{"compound": "Al3Zr", "space_group": "I4/mmm", "system": "interstitial Zr, D023 structure", "method": "RPBE", "remark": "the same calculation in r2SCAN missed its lab check on diffusion in compounds; its lowest form is Zr on Al's site plus Al interstitial; a lower path may exist", "migration barrier (along c) [eV]": 4.08, "activation energy of diffusion, formation plus migration (along c, stoichiometric crystal at 300 °C) [eV]": 7.53, "saddle-point energy relative to the unreconstructed defect (along c) [eV]": 3.95}
{"compound": "methylated amorphous SiO2 (a model of SiOCH), with 2.8 Si-CH3 and 1.4 OH per nm²", "system": "reaction OH* + PhPO3H2 → C6H6O3P* + H2O (PhPO3H2 = phenylphosphonic acid), 1.45 nm² cell", "method": "ωB97M-V//r2SCAN+rVV10", "remark": "not checked against measurements; one patch of a glass that a learned potential made; the slab may have a lower form", "reaction energy (from the separated reactants to the separated products) [eV]": -0.64}